DFT results

PBEsol on HSE06 geometries predicts that a H–N defect pair (Hᵢ–Nᵢ) in wurtzite GaN (charge +1, spin 1/2, about C1 symmetry, nucleus: Ga with 4 N at 1.91 to 1.92 Å, 1.91 Å from the atom with the most spin) has a nuclear quadrupole coupling constant (NQCC) of gallium-69 of 19.5 MHz and a Voronoi atomic spin population ρ of -0.001 electrons.